Formula, System, Method, Remark, "Mean of 32 per-site averages of the initial-state O 1s XPS binding energy shift for non-hydroxyl oxygen within 4 Å of the defect, with respect to the same atoms in its absence [eV]", "Initial-state O 1s core-electron binding energy shift (ΔCEBE) from the same atoms in the defect-free host, averaged over non-hydroxyl O within 4 Å of the defect, minimum of 32 sites sampled [eV]", "Initial-state O 1s binding energy shift (averaged over non-hydroxyl O within 4 Å of the defect, relative to the same atoms in the defect-free structure, maximum of 32 sites) [eV]"
a-InGaZnO₄ at a low density of 4.75 g/cm³, interstitial H (charge -1; with two electrons trapped on metals), DFT-r2SCAN, "not checked against measurements; a learned potential made the glass; without the cell's charged background, about 0.2 eV higher per unit of positive charge; with the core hole its sign may differ; some sites may ionize in a larger cell; some sites include a lasting rearrangement of the glass; most sites are probably less stable than at charge +1", -0.12, -0.40, 0.23